Calculated properties

Ca2Cu(PO4)2 (P-1) by r2SCAN+U → magnetization M 0.08 Bohr magnetons per atom
Pt$_{2}$InBi (#187) by r2SCAN meta-GGA → absorptive part of the interband relative permittivity at 0.5 eV 20, absorptive part of the interband relative permittivity at 0.75 eV 8.5, absorptive part of the interband relative permittivity at 1 eV 11, absorptive part of the interband relative permittivity at 1.25 eV 23, absorptive part of the interband relative permittivity at 1.5 eV 33, absorptive part of the interband relative permittivity at 2 eV 22
Ca$_{3}$Pd$_{4}$Si$_{2}$ (#12) by r2SCAN meta-GGA → mean Bader atomic volume of calcium 14.1 Å³, mean Bader atomic volume of palladium 26.5 Å³, mean Bader atomic volume of silicon 18.5 Å³
CeRuB2 (Pnma) by r2SCAN meta-GGA → B$_{0}$ 190 GPa
CuCrRhSe4 (Imma) by r2SCAN meta-GGA → shortest Cu–Se distance 2.37 angstrom, shortest Rh–Se distance 2.50 angstrom, shortest Cr–Se distance 2.51 angstrom
Ti$_{2}$SiP$_{3}$ (#115) by r2SCAN meta-GGA → N(E$_{F}$) 0.26 per eV per atom
SrAg$_{2}$GaSi (#107) by r2SCAN meta-GGA → B$_{0}$ 70 GPa
TaCrP (#189) by r2SCAN meta-GGA (remark: With all its spins parallel, the crystal lies 48 meV per spin above this order in r2SCAN, which is far less than in the model. So its spins don't follow the model, and none of these values can be relied on) → average spin moment per Cr atom including induced moments 1.41 μ_B